Calculated properties

V solute substituting for Al at the edge dislocation with Burgers vector 1/2⟨110⟩ in Al (Fm$\bar{3}$m) (b = 1/2⟨110⟩, line direction ⟨112⟩, slip plane (111), defect spacing of 9.8 Å along the line) was studied in DFT-PBEsol, where its shortest interatomic distance to V in the bulk crystal equals 2.76 Å and its Löwdin charge of V in the bulk equals 0.47 e.
Within DFT-PBEsol, substitutional V on the Ir site at the 1/2⟨110⟩ 60° dislocation in Ir (Fm$\bar{3}$m) (b = 1/2⟨110⟩, line direction ⟨110⟩, slip plane (111), defect spacing of 8.1 Å along the line) is found to have a shortest interatomic distance to V at the core of 2.58 Å, a Löwdin atomic charge of V at the dislocation core of 0.28 e, a distance from the dislocation core center to the most stable site of 5.6 Å and a ΔV/V (Voronoi) of its most favorable site in the clean core of -3.2 %.